Calculated properties

According to r2SCAN meta-GGA, Cs7V2F11 in I4/mmm (bands: r2scan) has an energy width W of the d bands nearest the Fermi level of 0.96 eV, a largest hopping integral in the frontier d bands of 0.115 eV and a frontier d-level spread of 0.04 eV.
At the r2SCAN+rVV10 level, Ag3SbTe3 in R3c shows a calculated minimum direct band gap of 1.05 eV.